1. inward diffusion of H at the Al/Ru-terminated RuAl(110) surface, the most weakly bound atom of an adsorbed layer of 10.5 H atoms/nm² (8 per cell), with the others left on the surface, from its most stable site on the surface to that up to 2.15 Å deep: BEEF-vdW on rescaled rev-vdW-DF2 geometries (remark: not checked against measurements) overall energy barrier without zero-point correction 1.06 eV
2. S diffusion into the Si-terminated C49-TiSi2(021) surface, axes a < c < b, 1.2 S atoms/nm², from its most stable site up to 2.37 Å deep to that 2.37 to 4.73 Å deep: rev-vdW-DF2 (remark: not checked against measurements; the real surface would probably be partly covered by its own adatoms; a host atom moved far off its site; metastable, as a structure with a displaced host atom lies over 1 eV lower) overall energy barrier without zero-point correction 2.84 eV, zero-point vibrational energy (ZPVE) correction to the barrier height 0 eV, frequency prefactor evaluated at 300 °C 4e+12 s⁻¹